Compound & Symmetry & System & Theory & Remark & Result \\
\hline
spinel nickel germanate & - & temperature: 300 & DFT-PBEsol & without scattering by spins & lattice thermal conductivity along the most conductive direction at 300 K from the Boltzmann transport equation with PBEsol 31.27 W/m-K; κ$_l$,avg (300 K, isotopically pure, BTE, PBEsol) 32.18 W/m-K; a-axis lattice thermal conductivity at 300 K (BTE, PBEsol) 31.27 W/m-K; PBEsol phonon thermal conductivity in the b direction at 300 K from Boltzmann transport theory 31.27 W/m-K; lattice thermal conductivity κ$_l$ parallel to c at T = 300 K from Boltzmann transport calculations with the PBEsol functional 31.27 W/m-K \\
Al$_3$AgZr$_{12}$ & P4/mmm & - & DFT-r2SCAN & - & magnetic moment 0.00 Bohr magnetons per atom \\
Zn$_2$CaSb$_2$ & P-3m1 & (10-13) face & DFT-r2SCAN & - & surface formation energy 0.48 J/m² \\
MoV$_3$O$_6$ & R3 & - & r²SCAN+U with independent particles and r²SCAN+U's gap, at long wavelengths & - & static birefringence Δn (IPA) 0.039; independent-particle refractive index in the long-wavelength limit 2.67 \\
AlHg$_2$CuTe$_4$ & I-4 & temperature: 300, bands: hse06, carriers: holes, doping: 19 & perturbation theory (r²SCAN) & - & ε$_{inf}$ specified in the AMSET settings 11.4 \\
TiHf$_3$Ra$_4$O$_{12}$ & P4/mmm & carriers: holes & HSE06 with spin-orbit coupling where it matters, at 300 K & - & valence-band DOS effective mass m$_d$* from HSE06 1.28 m_e \\
Hg2BeTe3 & Cmc21 & - & r²SCANh, of the electrons alone, at long wavelengths & - & linear birefringence 0.055; refraction index 3.076 \\
GaGd$_3$O$_6$ & Cmc2$_1$ & - & HSE06, on the structure from r²SCAN, of the electrons alone, at long wavelengths & - & linear birefringence 0.033; refraction index 1.952 \\